Computed values

* TaVC (P2/m): r2SCAN meta-GGA average volume per atom 12.3 Å3/atom
* ZnInAsSe (R3m): HSE06 hybrid DFT average volume per atom 26.1 Å3/atom
* fergusonite LuNbO4 (C2/c): HSE06 hybrid DFT calculated energy band gap 5.20 eV
* ScTa5C5 (Cm), (131) surface, slab: large: RPBE RPBE ΔE_ads(*O) -1.442 eV